N12-SX predicts that a two-dimensional crystal of ordered Sb2S0.5Te2.5 in C2/m, no. 12 (1 monolayer) has an ionisation energy of 4.82 eV.
DFT (LDA) gives a (11-20)-oriented Zn3Mg2Se2Te3 surface in R3m, no. 160 (8.5 Å slab) an ionisation energy of 5.65 eV.
PBEsol+D3 gives the (11-20) surface of MgZnS2 in P3m1 (5.8 Å film) an ionisation energy of 6.21 eV.
HISS gives the (100) surface of Cd3Zn2Te5 in I-4m2 (6.7 Å film) an ionisation energy of 5.90 eV.
rVV10 gives a sheet of Pt3SeS5 in Cm (2 layers) (remark: doubtful) an ionisation energy of 5.52 eV.
DFT-PBEsol gives the (010) surface of Ag3MnF7 in Cm (7.1 Å film) an ionisation energy of 6.75 eV.
DFT-HSE06 predicts that a (10-10)-oriented NiSn2F6 surface in P-3, no. 147 (10.1 Å slab) has an ionisation energy of 7.01 eV.
DFT-r2SCAN predicts that a (100)-oriented NbNaK2Se4 surface in I-42m, no. 121 (12.0 Å slab) has an ionisation energy of 5.86 eV.
DFT (LDA) gives a (010)-oriented Al2Ga3N2Sb3 surface in Cm, no. 8 (5.7 Å slab) an ionisation energy of 5.11 eV.
MS-PBEl predicts that a (100)-oriented ordered Si0.5Ge0.5 surface in C2, no. 5 (H-capped slab of thickness 3.5 Å) has an ionisation energy of 6.02 eV.
TASK gives a (110) surface slab of AuBa2P (ca. 8 Å thick, in the ordered crystal's own setting) an ionisation energy of 2.54 eV.
DFT-HSE06 predicts that a (110)-oriented Sn2SrCs2S4 surface in C2/m, no. 12 (7.9 Å slab) has an ionisation energy of 4.25 eV.
DFT-PBEsol gives a two-dimensional crystal of ScOBr (scandium oxide bromide) an ionisation energy of 7.24 eV.
DFT-r2SCAN predicts that a (110)-oriented HgGeSb2 surface in I-42d, no. 122 (11.2 Å slab) has an ionisation energy of 4.63 eV.
BEEF-vdW predicts that the (11-20) surface of Cd3HgS2Te2 in P3m1 (10.9 Å film) has an ionisation energy of 5.46 eV.
PBEsol+D3 gives a (100)-oriented Zn2CdSeTe2 surface in I-4m2, no. 119 (10.7 Å slab) an ionisation energy of 5.26 eV.
vdW-DF3-opt2 gives a two-dimensional crystal of AsP in R-3m, no. 166 (2-layer slab) an ionisation energy of 5.88 eV.
AM05 gives a (010)-oriented ordered Mg0.5Hg0.5S surface in Pna21, no. 33 (12.2 Å slab) an ionisation energy of 6.02 eV.
HSE06+D3 predicts that a sheet of InSb3STe5 in Cm (2 layers) (remark: doubtful) has an ionisation energy of 5.29 eV.
DFT-HSE06 predicts that a (100) surface slab of GaInYN3 (~11 Å thick, indexed on the ordered crystal's axes, outermost N replaced by P) has an ionisation energy of 5.86 eV.
r2SCAN+rVV10 predicts that a two-dimensional crystal of hexagonal boron nitride (3-layer slab) has an ionisation energy of 6.08 eV.
TM predicts that a sheet of PdTeI2 in P21/m (1 layer) has an ionisation energy of 5.75 eV.
r2SCAN-L gives a (001) film of MgAs2 (about 8 Å thick, with Bi for the outermost As) an ionisation energy of 4.28 eV.
HISS+SOC gives a (100)-oriented SnPb4Se5 surface in C2/m, no. 12 (12.4 Å slab) an ionisation energy of 5.03 eV.
Experiment gives SnO (P4/nmm) an ionisation energy of 4.65 eV (film, p-type, measured in air, photoelectron spectroscopy in air). rVV10 predicts that a two-dimensional crystal of SnO (tin(II) oxide) in Pca21, no. 29 (2-layer slab) has an ionisation energy of 5.20 eV.
BEEF-vdW gives a (110)-oriented CrCs4Te4 surface in I-42m, no. 121 (21.2 Å slab) an ionisation energy of 3.69 eV.
rVV10+SOC gives the (10-11) surface of Li6UO6 (hexalithium uranate) in R-3m, no. 166 (10.3 Å slab) an ionisation energy of 4.56 eV.
MGGAC gives a two-dimensional crystal of Al2S2Se in C2/m, no. 12 (4-layer slab) an ionisation energy of 6.62 eV.
DFT-HSE06 predicts that the (010) surface of Sn3GeSi2 in Cm (4.2 Å film, hydrogen-capped) has an ionisation energy of 5.27 eV.
HISS predicts that a (001)-oriented MgCaS2 surface in Cmcm, no. 63 (13.7 Å slab) has an ionisation energy of 6.10 eV.
r2SCAN+D3(BJ) predicts that a (11-20)-oriented CuBa2LiP2 surface in P-6m2, no. 187 (6.4 Å slab) has an ionisation energy of 3.04 eV.
DFT-PBEsol predicts that the (100) surface of HfSi2C3 in Imm2 (6.4 Å film) has an ionisation energy of 4.47 eV.